[ωB97M-V/SMD//B3LYP-D4 with 12 explicit outer waters and a learned potential's vibrations] aqueous conversion of [Ti(C6H5O7)(OH)3]²⁻ (octahedral, singlet, ligand bound by 1 alcohol O and 2 carboxyl O, protonated at carboxyl O) to [Ti(C6H5O7)(OH)3]²⁻ (octahedral, singlet, ligand bound by 1 alcohol OH and 2 carboxyl O, protonated at coordinated alcohol O), ligand, in any protonation state: citrate (remark: not checked against measurements; unsure by about 10 kJ/mol): Gibbs energy change under standard-state conditions at 25 °C = 5.0 kJ mol⁻¹
[r²SCAN + a Boltzmann size-effect model] L12 lanthanum tristannide in Pm-3m, No. 221, (110) top surface, current along [001], single crystal with fully diffuse surfaces (remark: not checked against measurements; its bulk resistivity comes from a calculation that missed its lab check; the lattice has imaginary phonons at 295 K in one or more functionals): resistivity of a 5 nm wide square wire at 295 K = 47.0 μΩ-cm, resistivity of a 10 nm wide square wire at 295 K = 36.5 μΩ-cm, resistivity of a 20 nm wide square wire at 295 K = 31.4 μΩ-cm
[RPBE//r²SCAN+rVV10] fluorine-terminated silicon (110) with one Si-F bond per top-layer atom, etch step (*Si)(*SiF)2SiF + H2O(g) + H2O(g) → (*Si)(*SiF)2Si(OH) + HF(g) + H2O(g) (H2O replacing F, with a second H2O as the proton's relay), 1.25 nm² cell (remark: r2SCAN+rVV10 missed its lab check on barriers; a higher saddle may lie on the way): ΔE‡ relative to the adsorbed reactants = 1.08 eV, ETS (relative to separated reactants) = 0.89 eV, Ea,rev (from adsorbed products) = 0.11 eV, max(E_later − E_earlier) over all pairs of states on the reaction pathway, desorption included = 1.08 eV
[r²SCAN-D4//ωB97X-D3(BJ)] reaction RuHF2(g) → RuF2(g) + H(g) (remark: not checked against measurements): ΔE_diss(0 K) = 2.48 eV
[scalar-relativistic r²SCAN] neutral N atom interacting with a neutral Lu atom in vacuum, lowest electronic state found, the interaction energy over the bare nuclei's repulsion (remark: not checked against measurements): V(r)/[Z₁Z₂e²/(4πε₀r)] at a separation of 1.1 Å = 0.00340, V(r)/[Z₁Z₂e²/(4πε₀r)] at a separation of 1.2 Å = 0.00191, V(r)/[Z₁Z₂e²/(4πε₀r)] at a separation of 1.3 Å = 0.000902, V(r)/[Z₁Z₂e²/(4πε₀r)] at a separation of 1.4 Å = 0.000196, V(r)/[Z₁Z₂e²/(4πε₀r)] at a separation of 1.5 Å = -0.000302, V(r)/[Z₁Z₂e²/(4πε₀r)] at a separation of 1.6 Å = -0.000644
[HSE06 on r²SCAN geometries] glassy In2O3, In atom (bonded to 6 O; 3.75 Å from the defect) at an O vacancy (charge 0; the missing O was bonded to 3 In; nearest metals In at 1.5 Å, In at 2.0 Å, In at 2.3 Å, In at 3.4 Å and In at 3.6 Å) (remark: such values missed their lab check, which had only other elements; a learned potential made the glass; it may ionize in a larger cell): ¹¹⁵In nuclear quadrupole coupling constant (C_Q) = 340 MHz
[HISS] beta-silicon nitride, antimony on the silicon site, net spin 1 μB at charge -2 and 0 μB at charge -3 (remark: it has rearranged away from the named sites): total mass-weighted distortion ΔQ (-2/-3) = 4.21 amu^½ Å, maximum displacement of any atom between the q = -2 and q = -3 geometries = 0.70 angstrom
[HSE06 on r²SCAN+rVV10 geometries] polar orthorhombic (Pca21) Hf0.5Zr0.5O2 with Y on 6.25% of the cation sites and compensating vacancies on 1.56% of the O sites, clamped to the polar phase's (001) plane at +1% biaxial strain, in its own lowest orientation, one quasi-random Hf15Zr15Y2O63 cell (remark: not checked against measurements): relative energy (polar Pca2_1 film = 0) = -4.4 meV per formula unit